At the HSE06 on r2SCAN geometries level, an O atom (bonded to 1 In and 3 Ga; 2.96 Å from the defect) at interstitial H (charge -1; as H on metal; nearest metals Ga at 1.5 Å, Zn at 2.5 Å, In at 2.6 Å, Zn at 2.9 Å and In at 3.3 Å) in a-InGaZnO$_4$ model prepared by cooling at 270 K/ps (remark: such values missed their lab check; a learned potential made the glass; usually not the lowest form at this charge) shows a NQCC C_Q for ¹⁷O of 3.27 MHz.